Calculated properties

We ran PET-OMAD-S+D3(BJ) (machine-learned potential) on a sheet of WSTe in Imm2 (1 layer) and found that its cleavage energy is 0.97 J/m2. We ran HSE06 on the (11-20) surface of LaHfSbO6 in P312 (10.8 Å film) and found that its ionization energy is 7.85 eV. We ran optB88-vdW on La2Pd2SiGe3 in Amm2 and found that its density of states within about 0.4 eV of the Fermi level is 0.443 states/eV per atom. When an Au-on-Ag substitution in KAgSe in P4/nmm, No. 129 (1 in every 8 substituted) is calculated with HSEsol (remark: doubtful), the computed widest gap near the Fermi level is 1.544 eV and the computed gap between filled and empty levels is 1.544 eV. We ran v2-sregTM on a thin (11-20)-oriented layer of Ti2O3 (about 8 Å thick, with selenium in place of the outermost oxygen) and found that its computed band gap is 0.00 eV. We ran PBEsol on a K-on-Ca substitution in BaSrCaFeO6 in F-43m, No. 216 (1 in every 4 substituted) and found that its density of states within about 0.4 eV of the Fermi level is 0.487 states/eV per atom, its spin polarisation near the Fermi level is -6.62 %, its net spin moment of the cell is 13 μB and its largest spin moment on one atom is 2.235 μB. When an O-on-F substitution (site 4 of 6) in MgBi2F12 in P-1, No. 2 (1 in every 24 substituted) is calculated with HSE06+D3(BJ) (remark: doubtful: it includes the strain energy of another functional's geometry), the substitution energy is 3.54 eV. We ran PBEsol on the (101) surface of MoFe4 in I4/m (7.9 Å film) and found that its work function is 4.36 eV.